reconstructed bare m-HfO2 (001), with O swapped for 2 Cl at 2.8 nm⁻², recoil ejection of HfCl from the surface, kick along the outward normal to the group HfCl as a whole with ligands that it shared with its neighbours, which has 5 Hf-O, 1 Hf-Cl and 1 Cl-Hf bonds to the surface and whose Hf lies 3.62 Å below the highest atom, 1.06 nm² cell at 0 K
functional: r2SCAN molecular dynamics
remark: not checked against measurements; it passes close to another atom; a weaker kick sends it skimming sideways, and might free it in the end; the threshold for a recoil of one of its atoms alone could be quite different
ejection threshold energy, Hf leaving as HfClO2: 24.2 eV